PBE+D3(BJ) run on In2SeS (space group P63mc), nanosheet, number of layers: 2 finished: mean nearest-neighbour (NN) spacing = 2.598 Å, thickness between the outermost atoms = 13.54 Å, average interlayer spacing = 8.255 Å
PBEsol run on AgMoRb2Cl6 (space group Fm-3m), Mo_Cl[0] center, vs. pure elements, 30 atoms/cell (remark: doubtful) finished: formation energy E_f = 6.58 eV
rev-vdW-DF2 run on H5As3O10 (space group P-1), nanosheet, number of layers: 2 finished: thickness between the outermost atoms = 11.65 Å, average interlayer spacing = 5.449 Å
LDA run on TiHfGe2Te8 (space group Cm), V_Ge[0] center (next to 3 Te and 1 Ti), vs. pure elements, 36 atoms/cell (remark: doubtful: it includes the strain energy of another functional's geometry) finished: formation energy E_f = 1.69 eV
PET-OMat-S (machine-learned potential) run on orthorhombic SiP (space group Cmc21), sheet, 1 layer (remark: doubtful: it includes the strain energy of another functional's geometry) finished: ΔHf = -0.17 eV/atom
PBE+D3(BJ) run on WMoS2Se2 (space group P-6m2), Bi substituting for S, 1 in 8 finished: a = 3.232 Å, c-axis lattice parameter = 12.69 Å, average bond length at the dopant site (3 nearest neighbors) = 2.854 Å, volumetric strain based on volume per atom = 3.371 %
PBE run on Al2B3N4P (space group Cm), V_N[0] center (next to 2 B), 30-atom simulation cell (remark: doubtful) finished: M_tot per cell = 0.458 Bohr magnetons, maximum local spin moment = 0.019 Bohr magnetons
PBEsol run on (010)-oriented GaAlIn4As6 surface (space group Cm), thickness t = 18.9 Å finished: surface energy σ = 0.58 J m⁻²
PET-OMat-S (machine-learned potential) run on MnCoPd2 (space group Pmmm) finished: arithmetic mean of the Voigt and Reuss shear moduli = 63.43 GPa, isotropic Young's modulus in the Voigt–Reuss–Hill (VRH) scheme = 163.6 GPa
r2SCAN run on NbTaTiC3 (space group Cm), Ta_Ti[0] center, referenced to the elemental phases, 24 atoms per supercell, biaxial ε∥ = +0.75% in (10-10) finished: formation energy E_f = 0.65 eV
PET-OMAD-S (machine-learned potential) run on VGe2Sb (space group R3m) finished: bulk elastic modulus = 78 GPa
r2SCAN run on La5YO9 (space group Cm), F substituting for O (site 1 of 9), 1 in 18 (remark: doubtful: it includes the strain energy of another functional's geometry) finished: ΔE_sub = 0.61 eV
PBEsol run on MnNb (space group Cmmm) finished: lowest optical phonon frequency at Γ (imaginary shown as negative) = 192.7 cm⁻¹
PBE run on (010)-oriented NiPdSi2 surface (space group P21/m), thickness t = 8.5 Å finished: DOS within ~0.2 eV of EF = 0.411 states/eV per atom
PBE run on (11-20)-oriented NiAs-type CrSb surface (space group P63/mmc), thickness t = 8.0 Å finished: surface energy σ = 1.00 J m⁻²
PET-OMat-S (machine-learned potential) run on (110)-oriented InSr2PO6 surface (space group Fm-3m), thickness t = 8.2 Å finished: surface energy σ = 1.42 J m⁻²